Simulation summary

At the DFT-r2SCAN level, beta-CuCNS in R3m shows an energy of formation of 0.08 eV/atom.
According to PET-OMAD-S (machine-learned potential), orthorhombic KNa3C4N4 in Fmm2 has an energy of formation of -0.16 eV/atom.
At the N12 level, orthorhombic Ba2Zn3Sn in Pmm2 shows an energy of formation of -0.20 eV/atom.
According to DFT-r2SCAN, rhombohedral Ba2SrB2O6 in R-3m has an energy of formation of -3.08 eV/atom.